Simulation summary

According to r2SCAN, orthorhombic NaTaO3 [No. 62] has a shear modulus of elasticity of 103.3 GPa and a modulus of elasticity of 247 GPa.
At the AFQMC on cohesion (against r2SCAN) level, ZnAl2C2 [No. 166] shows a change in cohesive energy on going from DFT to auxiliary-field QMC of -0.07 eV atom⁻¹.